Within r²SCAN+U, Mn₂BaCs₃F₉ [P3̄m1, no. 164] is found to have a heat of formation of -3.2 eV atom⁻¹.

Within DFT-r2SCAN, GaIr₂Li₆ [R3̄m, no. 166] is found to have a heat of formation of -0.2 eV atom⁻¹.

C₅H₈N₄O₃ [P2₁, no. 4] was studied in r²SCAN+rVV10, where its heat of formation equals -0.3 eV atom⁻¹.

Within r²SCAN+rVV10, C₆H₅BrN₂ [P2₁/c, no. 14] is found to have a heat of formation of 0.0 eV atom⁻¹.

Within r²SCAN+rVV10, C14H14B2N2O12Pt [P-1] is found to have a heat of formation of -0.7 eV atom⁻¹.

Within DFT-r2SCAN, Sc₈CN₃S₃ [R3̄m, no. 166] is found to have a heat of formation of -1.8 eV atom⁻¹.

RuRbH₂Cl₈ [P1̄, no. 2] was studied in r²SCAN+rVV10, where its heat of formation equals -1.0 eV atom⁻¹.

Within r²SCAN+U, V₄YCa₃O₁₂ [Pm, no. 6] is found to have a heat of formation of -3.0 eV atom⁻¹.

Within r²SCAN+U, RhCu₂Ba₂F₁₂ [P1̄, no. 2] is found to have a heat of formation of -2.7 eV atom⁻¹.

Within r²SCAN+rVV10, CeCsGeS₄ [P2₁/m, no. 11] is found to have a heat of formation of -1.5 eV atom⁻¹.

CdNaSbS₃ [C2/c, no. 15] was studied in DFT-r2SCAN, where its heat of formation equals -0.8 eV atom⁻¹.

Within DFT-r2SCAN, Ga₄Au₇La₃ [C2/m, no. 12] is found to have a heat of formation of -0.7 eV atom⁻¹.

Within DFT-r2SCAN, PtZr6N4 [Cmcm] is found to have a heat of formation of -1.7 eV atom⁻¹.

Within DFT-r2SCAN, Pt₉Pd₂Mn [P4/mmm, no. 123] is found to have a heat of formation of -0.2 eV atom⁻¹.

Within r²SCAN+rVV10, Ni₃Ta₄Te₁₆ [C2/m, no. 12] is found to have a heat of formation of -0.3 eV atom⁻¹.

Mo₄Nb₃Ti [Pmmm, no. 47] was studied in DFT-r2SCAN, where its heat of formation equals -0.1 eV atom⁻¹.